First-principles data

At the PBEsol level, orthorhombic Ga3Al4As6Sb [Imm2] shows a heat of formation of -0.33 eV/atom.

At the PBEsol level, ScAgO2 [P63/mmc] (on the lattice of LuAgO2) shows a bulk modulus B0 of 79 GPa.

According to r2SCAN, rhombohedral ordered Mg0.2Cd0.8Se0.2Te0.8 [R3m] has a me* of 0.13 mₑ.

According to PBEsol, HfTi2Zn2Al2 [C2/m] (+0.75% biaxial strain in the (001) plane) has a cell volume per atom of 16.1 Å^3/atom.

At the BEEF-vdW level, rhombohedral In5N3As2 [R3m] (remark: doubtful) shows a N(E) within ~0.2 eV of EF of 0.103 states/eV per atom.

According to TM, orthorhombic MnCoSi (ε = +2% along [010], all other strain components zero) has a net magnetic moment μ of 1.26 μB per atom.

According to rVV10, monoclinic C8H7SbO2 [P21] (remark: without LO-TO splitting) has a highest optical phonon frequency at Γ of 3138 cm^-1.

At the HSE06+D3 level, CCl3F3Si [C2/m] (at 3 GPa) (remark: without LO-TO splitting) shows a highest optical phonon frequency at Γ of 1238 cm^-1.